Formula  System  Theory  Remark  Result
slab model of the orthorhombic Pbcn Hf₀.₅Zr₀.₅O₂ (011) surface (free-standing, 8 cation layers)  indexed using lattice parameters 4.9, 5.7 and 5.2 Å, alternating planes of hafnium and zirconium, uptake of 3 H₂O per 38 Å² cell on each face  r2SCAN+rVV10  not checked against measurements; sensitive to the arrangement of H  layer-averaged cation Bader charge (cation layer 1, numbered from the side with the higher vacuum level) 2.69 e; layer-averaged cation Bader charge (cation layer 2, numbered from the side with the higher vacuum level) 2.67 e; layer-averaged cation Bader charge (cation layer 3, numbered from the side with the higher vacuum level) 2.68 e; layer-averaged cation Bader charge (cation layer 4, numbered from the side with the higher vacuum level) 2.68 e; layer-averaged cation Bader charge (cation layer 5, numbered from the side with the higher vacuum level) 2.68 e; layer-averaged cation Bader charge (cation layer 6, numbered from the side with the higher vacuum level) 2.68 e
free-standing (001) slab of antipolar orthorhombic (Pbca) ZrO₂ with 6 cation layers  2 adsorbed HF per face per 53 Å² surface unit cell, indices based on a 10.1 × 5.3 × 5.1 Å unit cell  r2SCAN+rVV10  not checked against measurements  mean cation q_Bader (cation layer 1 from the surface, two-face average) 2.68 e; mean cation q_Bader (cation layer 2 from the surface, two-face average) 2.68 e; mean cation q_Bader (cation layer 3 from the surface, two-face average) 2.68 e